DFT results

Ag2Ba2O5 (110) (space group #84) was studied in r²SCAN, where its γ_surf equals 0.56 J m-2.

ScLuBa2H2O4 (space group #5) was studied in r²SCAN, where its density ρ equals 6.20 g/cm³ and its cohesive energy E_c equals 5.55 eV atom⁻¹.

Zr3Ta3N (space group Fd-3m) was studied in r²SCAN, where its density ρ equals 10.97 g/cm³, its energy above the convex hull of competing phases equals 85 meV per atom, its cohesive energy E_c equals 7.04 eV atom⁻¹ and its density of states at the Fermi energy equals 0.96 per eV per atom.

Co2MnNb (space group #44) was studied in r²SCAN, where its maximum local magnetic moment equals 3.31 μ_B, its magnetisation μ_0M equals 1.27 T, its abs((N_↑ − N_↓)/(N_↑ + N_↓)) at E_F equals 8 % and its energy of the lowest non-ferromagnetic order relative to the ferromagnetic state equals 67 meV per magnetic atom.

Ti5Ta2Si2N10 (space group R-3m) was studied in r²SCAN (remark: the magnetic order is undecided), where its magnetic moment per atom equals 0.02 Bohr magnetons per atom.

Within G0W0 from r²SCAN (with r²SCAN's spin-orbit coupling added), GaSi3O3N3 (space group P-6m2) is found to have a calculated lowest direct G₀W₀ quasiparticle gap including SOC of 3.17 eV and a calculated E_g,dir − E_g (G0W0+SOC) of 0.28 eV.

Within HSE06, Ta4Ca5O15 (space group #165) is found to have a volume of 12.6 Å³/atom.

Within r²SCAN+U, Rb2LiCeF6 (space group Fm-3m) is found to have a calculated smallest direct gap of 2.40 eV.

ordered GaSn0.5Ge0.5Te (space group #160) was studied in r²SCAN+rVV10, where its magnetic moment per atom equals 0.00 Bohr magnetons per atom.

V4Mg2B9 (space group #63) was studied in r²SCAN, where its G equals 203 GPa and its Young's modulus (Y) equals 471 GPa.

Within r²SCAN, HfGaBa2O5F (space group #107) is found to have a magnetic moment per atom of 0.00 Bohr magnetons per atom.

Ba3GeI2 (space group #12) was studied in HSE06, where its enthalpy of formation equals -1.37 eV atom⁻¹.